a-InGaZnO₄ with 6.9 surface OH sites per nm², band of the Al-O stretch of OH bonded to Al and In (one mode per cell) at the reacting site before the step O-H* + O-AlCl2* → (O)2AlCl* + HCl (earlier: AlCl3 monomer binds at O-H and loses Cl as HCl), 1.2 nm² supercell / rev-vdW-DF2 (remark: such values missed their lab check in r2SCAN+rVV10; one small patch, and a learned potential made the glass; other bonds also changed, which the equation doesn't show) / harmonic frequency ω 676 1/cm
a bilayer of GaSe-type In2SSe (S-In-In-Se from the bottom) on GaSe-type In2SSe (Se-In-In-S from the bottom) sliding from AbbA BccB to AbbA CaaC stacking, sites lettered from the bottom, anions in capitals / DFT (LDA) (remark: not checked against measurements) / fixed lattice constant (a = a_monolayer) 3.877 Å / change in the electrostatic potential step (top vacuum minus bottom vacuum) -56.8 mV / switchable vertical polarization in 2D (half the absolute difference in areal dipole density between the two states) 0.252 pC/m / sliding energy barrier 24.66 meV per unit cell / sliding energy barrier per unit area 1.894 meV/Å² / maximum lateral force per unit area during interlayer sliding 436 MPa